* SiC (4H polytype, (0001) face, H-covered), neutral O atom on C's site, simulation cell of area 0.98 nm²: r²SCAN+rVV10 (remark: this method missed its lab check; includes a rearrangement of the surface) segregation energy from the sixth atomic layer to the second atomic layer (negative if favourable) -0.82 eV, segregation energy from the sixth atomic layer to the fourth atomic layer (negative if favourable) -0.14 eV
* 4H-SiC (000-1) surface with all dangling bonds capped by H, neutral P atom on Si's site, surface supercell of 0.98 nm²: RPBE//r²SCAN+rVV10 (remark: r2SCAN+rVV10 missed its lab check; its electronic state is in doubt) segregation energy from the sixth atomic layer to the second atomic layer, negative if favourable 0.14 eV, ΔE_seg (L6 → L4), <0 favourable 0.03 eV
* 4H-SiC (000-1) surface with all dangling bonds capped by H, neutral B atom on Si's site, surface supercell of 0.98 nm²: r²SCAN+rVV10 (remark: this method missed its lab check) segregation energy from the sixth atomic layer to the second atomic layer, negative if favourable -0.34 eV, ΔE_seg (L6 → L4), <0 favourable -0.01 eV
* clean (2×2)-reconstructed InN(0001) with indium adatoms, neutral C atom on N's site, surface supercell of 1.30 nm²: rev-vdW-DF2//r²SCAN+rVV10 (remark: r2SCAN+rVV10 missed its lab check; its electronic state is in doubt; the polar slab has an unscreened field) segregation energy from the sixth atomic layer to the second atomic layer, negative if favourable -0.65 eV, ΔE_seg (L6 → L4), <0 favourable -0.20 eV
* H-covered (000-1) surface of GaN, neutral In atom on Ga's site, 3/4 ML H, 1.05 nm² supercell: r²SCAN+rVV10 (remark: this method missed its lab check) segregation energy from the sixth atomic layer to the second atomic layer, negative if favourable -0.06 eV, ΔE_seg (L6 → L4), <0 favourable -0.08 eV
* H-covered GaN(000-1), neutral Si atom on Ga's site, H on three top atoms in four, 1.05 nm² cell: HSE06-D3(BJ)//r²SCAN+rVV10 (remark: r2SCAN+rVV10 missed its lab check; its electronic state is in doubt; the polar slab has an unscreened field) segregation energy from the sixth atomic layer to the second atomic layer, negative if favourable -0.19 eV, ΔE_seg (L6 → L4), <0 favourable -0.02 eV
* H-covered GaN(0001)-2×2 with N adatoms, neutral O atom on N's site, 1.05 nm² cell: HSE06-D3(BJ)//r²SCAN+rVV10 (remark: r2SCAN+rVV10 missed its lab check; the polar slab has an unscreened field) segregation energy from the sixth atomic layer to the second atomic layer, negative if favourable -0.78 eV, ΔE_seg (L6 → L4), <0 favourable -0.33 eV
* 4H-SiC (000-1) surface with all dangling bonds capped by H, neutral Al atom on Si's site, surface supercell of 0.98 nm²: rev-vdW-DF2//r²SCAN+rVV10 (remark: r2SCAN+rVV10 missed its lab check) segregation energy from the sixth atomic layer to the second atomic layer, negative if favourable 0.17 eV, ΔE_seg (L6 → L4), <0 favourable -0.02 eV